Formula, Symmetry, System, Method, Work function [eV]
BaCu4As2, R-3m, (11-26) surface, r²SCAN+rVV10, 3.57
C2 N1 O2 Y6, #12, (101̄) face, r²SCAN, 2.37
In3 Lu5, #193, (0001) face, r²SCAN, 3.20
Ga3Se, R-3m, (0001) surface, r²SCAN+rVV10, 4.72
W3B, Cmcm, (041) surface, r²SCAN, 4.45
TbPt2Cu3, P6/mmm, (21-31) surface, r²SCAN, 4.27
β-tungsten monoboride, #63, (010) face, r²SCAN+rVV10, 4.64
A15 Mo₃Ir, -, (221) face, r²SCAN, 4.33
trigonal barium silicide, -, (112̄0) face, r²SCAN, 2.93
FeIr3, Pm-3m, (221) surface, r²SCAN, 4.99
Sb3 Te2, #166, (011̄5) face, r²SCAN+rVV10, 4.63
Hf1 N2 Sc1, #141, (001) face, r²SCAN, 1.96
Sc4TaRu5, P4/mmm, (105) surface, r²SCAN, 4.14
Dy3 S7 Sc2, #12, (203̄) face, r²SCAN, 4.04
ScHf3, P63/mmc, (11-21) surface, r²SCAN, 3.49
Ge3 W5, #140, (321) face, r²SCAN, 4.52